| Compound | Symmetry | Functional | Result |
|---|---|---|---|
| LuBr<sub>3</sub> | #194 | r²SCAN+D4 | E<sub>form</sub> -1.93 eV atom⁻¹ |
| Cs2CeI6 | No. 225 | GGA-PBE | E<sub>form</sub> -1.40 eV atom⁻¹ |
| Cs<sub>2</sub>CrPS<sub>5</sub> | #11 | r²SCAN+rVV10 | V/N 29.8 Å³ per atom |
| Si2O3ClF | P3 | vdW-DF-cx | calculated smallest direct bandgap minus fundamental bandgap of an isolated layer 0.00 eV; monolayer ionization potential 8.58 eV; ΔE<sub>vac</sub> across an isolated layer 0.56 eV; calculated band gap shift of the free-standing single layer relative to the bulk 0.30 eV; areal magnetization of an isolated monolayer 0 μB per nm² |